[HSE06 (VASP, on a learned potential's structure, mesh: 2)] Si diffusion step at the rough interface of SiO2 on (001)-oriented silicon (O-Si⁴⁺-O route around site 8, Si-O-Si bridges at 128° and 133°): E_form vs. the atom in crystalline Si = 5.05 eV